Calculated properties

* Y2ScInN4 [R3m]: WC (remark: doubtful: it includes the strain energy of another functional's geometry) formation energy from the elements -1.61 eV per atom
* CrTaNbC3 [I4mm]: PBE (remark: doubtful: it includes the strain energy of another functional's geometry) formation energy from the elements -0.33 eV per atom
* Sn3GeSi2N8 [Pm]: LDA calculated lowest direct bandgap 1.226 eV
* RbGaCuAs2 [P-4m2]: PBEsol+SOC calculated bandgap 0.00 eV
* hexagonal Ni3Sn: PBE (remark: doubtful) average DOS within approximately ±0.2 eV of the Fermi level 0.581 states/eV per atom
* MgZn3O4 [R3m], uniaxial [1-100] strain of -2%: PBEsol c lattice constant 31.60 Å, density 5.010 g/cm³, average nearest-neighbor distance 1.968 Å, shortest center-to-vertex distance in the Zn coordination polyhedron 1.970 Å, maximum first-shell bond length around zinc 1.979 Å, average lateral strain 0.743 %
* Ga3AsSb2 [I-4m2], -1.5% biaxial strain in the (001) plane: PBEsol V/N 26.1 Å^3/atom
* GeSi3O8 [P2/m]: PBEsol cell parameter a 4.248 Å, lattice parameter b 2.730 Å, c lattice constant 8.520 Å, density 4.788 g/cm³, average nearest-neighbor distance 1.790 Å, β (conventional cell) 90.26 degrees